DFT results

r2SCAN+rVV10 predicts that the reaction O-Sb(OEt)2* + Se(SiMe3)2 → O-Sb(OEt)(Se(SiMe3))* + SiMe3(OEt) (ligand swap with a co-reactant; following O-H* + Sb(OEt)3 → O-Sb(OEt)2* + EtOH; the grafted Sb is bonded to one O of the surface) on α-cristobalite SiO2(101) with 4.9 single silanols per nm² (1.63 nm² cell) (remark: not checked against measurements; includes a rearrangement after desorption) has a ΔE_des of the gaseous product of -0.16 eV.
RPBE//r2SCAN+rVV10 gives the reaction N-Ta(NH2)2(NMe2)2* + NH3 → N-Ta(NH2)3(NMe2)* + HNMe2 (co-reactant's ligand exchange; following N-H* + Ta(NMe2)5 → N-Ta(NMe2)4* + HNMe2 and then N-Ta(NMe2)4* + NH3 → N-Ta(NH2)(NMe2)3* + HNMe2 and then N-Ta(NH2)(NMe2)3* + NH3 → N-Ta(NH2)2(NMe2)2* + HNMe2; the grafted Ta is bonded to one NH of the surface) on β-Si3N4(0001) surface with 6.0 NH2/nm² and 6.0 NH/nm² (in-plane supercell area of 1.50 nm²) (remark: not checked against measurements; includes a rearrangement after desorption) an energy required to desorb the gaseous product of -1.24 eV.